First-principles data

Crystal; Symmetry; experimental value; Functional; Remark; ΔH_f [eV per atom]
Mo2C; Pbcn; formation enthalpy = -52.3 kJ/mol (orthorhombic, 298 K); DFT (PBEsol); -; -0.20
TaWC; P3m1; -; PET-MAD-S 1.6 (machine-learned potential); -; -0.39
ZrPtSi2; Pmn21; -; optB86b-vdW; doubtful: it includes the strain energy of another functional's geometry; -0.70
ordered Si0.5Ge0.5; P21; -; r2SCAN meta-GGA; -; 0.01
ferroelectric NaNO2; -; formation enthalpy = -359 kJ/mol (rhombic, 298 K); MACE-MPA-0+D3(BJ) (machine-learned potential); -; -1.09
chalcopyrite CdSnP2; I-42d; formation enthalpy = -89.8 kJ/mol; DFT-LDA; -; -0.07
LiAgCl2; R-3m; -; PET-MAD-S 1.6 (machine-learned potential); -; -1.36
ordered CdS0.6Se0.4; Cm; -; PBE+D3; doubtful: it includes the strain energy of another functional's geometry; -0.66